Simulation summary

tetragonal BaAg2Ge2 in I4/mmm, #139 was studied in DFT (PBEsol), where its density equals 7.48 g/cm³, its decomposition energy (negative if stable) equals -20 meV atom⁻¹ and its density of states at the Fermi energy equals 0.35 per eV per atom.

rhombohedral La2AlRuO6 in R-3, #148 was studied in r2SCAN meta-GGA, where its density equals 7.10 g/cm³ and its E_coh equals 6.45 eV/atom.

orthorhombic La3Ga8 in Immm, #71 was studied in r2SCAN meta-GGA, where its density equals 6.65 g/cm³, its decomposition energy (negative if stable) equals -9 meV atom⁻¹, its E_coh equals 3.86 eV/atom and its density of states at the Fermi energy equals 0.27 per eV per atom.

Within r2SCAN+rVV10, the orthorhombic ThMoSi2(011) surface in Pnma, #62 is found to have a surface formation energy of 1.97 J/m^2.

Within r2SCAN meta-GGA, Pr2MgPd2 in P4/mbm is found to have a compression modulus of 70 GPa.

InAlP2 in P-4m2 was studied in derived from a search for surface states (r2SCAN) (remark: may differ on a face or cut of like energy), where its surface band gap as a percentage of the bulk gap at the semi-local level equals 65 %.

Within a search for hops corrected in HSE06 (with a learned potential, which alone relaxed some or all structures), rhombohedral MgFeTi(PO4)3 in R3c, #161 (ion: H, by: interstitial, directions: 3) is found to have an Em (H_i, 3D, HSE06) of 0.811 eV.

Within the study of adsorption in HSE06+D4 (starting from r2SCAN's structures), the monoclinic La2FeO5(10-2) surface in P21/c, #14 is found to have an energy of adsorption of OH from the D4-corrected HSE06 hybrid functional of 1.60 eV.